| Formula | Case | Method | Remark | E_seg relative to a bulk Al3Sc interstitial site (negative = bound) [eV] |
|---|---|---|---|---|
| C interstitial at the coincidence-lattice interface between Al3Sc(111) and N-terminated TiN(111) | most stable interstitial site, one solute atom per 0.87 nm², matched at 1:4 surface cells, rotated by 0°, TiN strained by -3.4% and -3.4% | r2SCAN | not checked against measurements; an idealized interface, with no sites tried inside the TiN | -0.12 |